rev-vdW-DF2 predicts that a (110) film of Ra (about 11 Å thick, with Ba for the outermost Ra) has a work function of 2.58 eV.

LDA gives a neutral N vacancy (site 1 of 3) in In3AlN3P [Pm] (32-atom cell) a calculated widest gap near the Fermi level of 0.275 eV and a calculated gap between filled and empty levels of 0.000 eV.

GFN1-xTB (tight binding) gives triclinic PbSnSi$_{3}$Ge$_{5}$ [P1] a shear modulus (Hill average) of 31.33 GPa, a Young's modulus (Hill average) of 81.74 GPa, a highest zone-centre vibration of the computed cell of 334.2 cm⁻¹, a Poisson's ratio (Hill average) of 0.305, a longitudinal speed of sound in a polycrystal of 4.698 km/s and a transverse speed of sound in a polycrystal of 2.490 km/s.

RPBE predicts that a thin (001)-oriented layer of iron (approximately 7 Å thick, with Co on the outermost Fe sites) has a work function of 3.86 eV.

PBE predicts that the (100) surface of TaTiSi2 [Cmmm] (3.6 Å film) (remark: doubtful) has a density of states within about 0.2 eV of the Fermi level of 1.182 states/eV per atom.

PBE predicts that the Zn$_{Ni}$ defect in tetragonal NiMgH$_{2}$ [P4/mmm] (with 25% zinc and +1% equibiaxial strain parallel to (001) in the ordered crystal's frame) has a density of states within about 0.4 eV of the Fermi level of 0.179 states/eV per atom.

PBE predicts that the (001) face of fcc nickel hydride (thickness t = 5.6 Å) has a surface energy of 1.26 J/m².

revPBE predicts that orthorhombic NbZrHfTiO$_{8}$ [Pmmm] (remark: doubtful) has a density of states within about 0.4 eV of the Fermi level of 0.284 states/eV per atom and a spin polarisation near the Fermi level of 38.72 %.

PBEsol gives the neutral C$_{i}$ defect in tetragonal SnSi$_{2}$C$_{3}$ [I$\bar{4}$m2] (30-site supercell) a largest shift of a host atom of 0.692 Å.

PBE gives a neutral Bi vacancy in BaMg2Bi2 [P-3m1] (under +1.5% of biaxial strain in the (0001) plane, 30-atom cell) (remark: doubtful) a net spin moment of the cell of 0.335 μB and a largest spin moment on one atom of 0.009 μB.

rVV10 predicts that a neutral Se vacancy (site 1 of 4) in TaWMo2Se8 [Pmm2] (24-atom cell, from the pure elements) (remark: doubtful: it includes the strain energy of another functional's geometry) has a formation energy of 2.60 eV.

PET-MAD-S 1.6 (machine-learned potential) gives the (11$\bar{2}$0) face of trigonal Ge$_{3}$C [P3m1] (thickness t = 9.1 Å) a surface energy of 0.53 J/m².